DFT results

Compound  Case  Method  Remark  Shortest distance from the molecule's Hf to an inhibitor's H [Å]  Height of the precursor's Hf above the undisturbed layer's top heavy atom [Å]  Net Bader charge of the adsorbed molecule [e]
amorphous HfO2 with 6.7×10¹⁴ OH/cm²  tetrakis(dimethylamido)hafnium adsorbed on a full inhibitor layer of acetylacetone (enol) (bound by Hacac + OH* → C5H7O2* + H2O; 3.3 per nm²), less one molecule per cell,, 1.19 nm² periodic slab model  r2SCAN+rVV10  one patch of a glass that a learned potential made  3.23  1.8  0.01
Ru (0001), bare  tetrakis(dimethylamido)hafnium adsorbed on a full inhibitor layer of 1-hexyne (bound by BuCCH → C6H9* + ½ H2; 6.3 per nm²), less one molecule per cell,, 1.57 nm² periodic slab model  r2SCAN+rVV10  -  2.92  3.7  0.02
Cu (111), bare  tetrakis(dimethylamido)hafnium adsorbed on a full inhibitor layer of 3-hexyne (bound by hexyne → C6H9* + ½ H2; 2.7 per nm²), 1.48 nm² periodic slab model  r2SCAN+rVV10  -  3.12  2.9  0.02
W (110), bare  HfCl4 adsorbed on a full inhibitor layer of butylamine (bound by BuNH2 → C4H10N* + ½ H2; 6.1 per nm²), 1.48 nm² periodic slab model  r2SCAN+rVV10  -  2.76  3.3  -0.05